{"formula": "Si", "sg": "Fd3̄m", "case": "Ga substituting for Si at an undissociated 60° dislocation, Burgers vector 1/2⟨110⟩, line along ⟨110⟩, glide plane (111), core structure: glide set, with a 5/7 ring and its core atoms paired along the line, one defect per 15.4 Å of line", "xc": "r2SCAN", "Ga nearest-neighbour distance at the dislocation core (q = -1) [Å]": 2.41, "Löwdin charge on Ga at the dislocation core in charge state -1 [e]": -0.22, "lowest-energy site to core center distance (q = -1) [Å]": 3.7, "Voronoi excess volume, before segregation, of its most favourable core site at charge -1 [%]": 13.2}